[rev-vdW-DF2] Nb8V in I4/mmm, no. 139: density of states within about 0.2 eV of the Fermi energy = 1.534 states/eV per atom
[MS0] ordered Hf0.5Zr0.5Se1.5Te0.5 in P3m1, no. 156: density of states within about 0.2 eV of the Fermi energy = 0.164 states/eV per atom
[HSE] NbSnTi2 in Ama2, no. 40: density of states within about 0.2 eV of the Fermi energy = 1.021 states/eV per atom
[AM05] Al5CoSc in P4/mmm, no. 123: density of states within about 0.2 eV of the Fermi energy = 0.320 states/eV per atom
[r²SCAN] Pd3Rh in I4/mmm, no. 139 (remark: doubtful: two programs disagree under PBEsol): density of states within about 0.2 eV of the Fermi energy = 0.948 states/eV per atom, maximum site-projected spin moment = 1.336 μB, polarization-averaged intraband plasma energy = 6.097 eV, ħω_p,ab = 6.489 eV
[HSE] AuMgSb in F-43m, no. 216: density of states within about 0.2 eV of the Fermi energy = 0.113 states/eV per atom
[r2SCAN+rVV10] Au2Mo3Ti3 in R32, no. 155: density of states within about 0.2 eV of the Fermi energy = 0.949 states/eV per atom
[DFT-LDA] ordered Mg0.25Cd0.25Zn0.5 in I-4m2, no. 119: density of states within about 0.2 eV of the Fermi energy = 0.307 states/eV per atom, average Fermi velocity = 11.88 10⁵ m/s
[r2SCAN+rVV10] Se3SnTeZr in P3m1, no. 156, on the lattice of ZrTiSe3Te: density of states within about 0.2 eV of the Fermi energy = 0.221 states/eV per atom
[r2SCAN+rVV10] GaGeMn in P4/nmm, no. 129, -2.4% biaxial strain in the (100) plane: density of states within about 0.2 eV of the Fermi energy = 0.489 states/eV per atom, spin polarisation near the Fermi level = 3.03 %, maximum site-projected spin moment = 2.957 μB, elastic strain energy = 9.659 meV/atom, average in-plane stress (tensile positive) = -4.545 GPa; vs lab value: unstrained GaGeMn (Cu2Sb type, P4/nmm): ordered moment 1.66 μB (for Mn, M(I) site)
[WC] Al2Ga3Y in P-3m1, no. 164: density of states within about 0.2 eV of the Fermi energy = 0.208 states/eV per atom
[HSE] SrRuIrGa2 in I-4m2: density of states within about 0.2 eV of the Fermi energy = 0.527 states/eV per atom
[r2SCAN+SOC] In5AsSb4 in R3m: density of states within about 0.2 eV of the Fermi energy = 0.024 states/eV per atom
[AM05] TaNbMo6 in Amm2: density of states within about 0.2 eV of the Fermi energy = 0.511 states/eV per atom
[DFT-LDA] AuSi2SrZn in I-4m2, no. 119: density of states within about 0.2 eV of the Fermi energy = 0.234 states/eV per atom
[HSE12s] Au2CdSnTe4 in I-42m, no. 121: density of states within about 0.2 eV of the Fermi energy = 0.018 states/eV per atom